crystal; space group; system; method; result
NiNb3S6; P6322; neutral missing nickel atom, μ_Ni at the Ni-rich limit; r2SCAN; "unrelaxed formation energy 1.03 eV; change of net moment 1.7 μB"
(10-11)-oriented ScCrN2 surface; R-3m; half a plane of N termination above half a plane of Cr, half a plane of N and Sc, from the bulk band edges; HSE06; ionization energy 5.5 eV